DFT results

formula; case; method; remark; lower bound on log10(r_uptake on W(110) / r_uptake on Si3N4) at 150 °C; lower bound on log10(r_uptake on W(110) / r_uptake on Si3N4) at 250 °C; upper limit of log10 of the uptake rate on W(110) over that on Si3N4 at 150 °C; upper limit of log10 of the uptake rate on W(110) over that on Si3N4 at 250 °C
adsorbate-free W(110) against non-crystalline Si3N4 with 4.3 NH2 and 4.3 NH per square nanometre; "initial uptake of HfCl4 after the inhibitor methanesulfonic acid (100 Pa; a layer with a one-molecule gap in each cell wherever it stays), P_prec = 10 Pa"; transition-state theory on r2SCAN+rVV10 (no better than guessing on published processes); "this method missed its lab check on sticking probabilities; first steps on ideal surfaces, not a film's selectivity; one patch of a glass that a learned potential made; the limits are for a further step that takes 1 s or no time; the slab has a lower form; this approach missed its lab check on selectivity; uptake on Si3N4 may be too high; uptake on W(110) is rough"; -2.2; -1.1; 3.8; 4.0